First-principles data

crystal	space group	system	functional	remark	result
gaseous SrCp	-	name: (cyclopentadienyl)strontium	binary-encounter-Bethe (BEB) theory on G0W0 levels//ωB97X-D3(BJ)	not checked against measurements	total electron-impact ionization cross section at 8 eV 2.32 Å²; total electron-impact ionization cross section at 10 eV 4.06 Å²; total electron-impact ionization cross section at 12 eV 5.54 Å²; total electron-impact ionization cross section at 15 eV 7.79 Å²; total electron-impact ionization cross section at 20 eV 11.1 Å²; total electron-impact ionization cross section at 30 eV 15.1 Å²
diamond-cubic Ge	Fd-3m, #227	Si substitutional neighboring a Si substitutional (SiGe–SiGe), at the measured lattice, charge 0, atom: Si with 1 Si at 2.37 Å and 3 Ge at 2.41 Å, part of the defect	PBEsol ΔSCF on r²SCAN geometries	such values missed their lab check; one k-point can split like atoms by about 0.3 eV; the frozen core may make Si's shifts 10 to 20% too large	core-level Si 2p binding-energy shift (relative to Si on Ge's site at charge 0) -0.01 eV